Computed values

1. TaNbW₆S₁₂Se₄ (Imm2): rVV10 density of states within about 0.4 eV of the Fermi level 0.224 states/eV per atom, energy of mixing from NbW3S6Se2 and TaW3S6Se2 in the P-6m2 structure -0.232 meV/atom
2. Co3CuAl4 (P4/mmm), neutral Cu-on-Al antisite (8-fold site), 32-atom cell: GGA-PBEsol density of states within about 0.4 eV of the Fermi level 0.449 states/eV per atom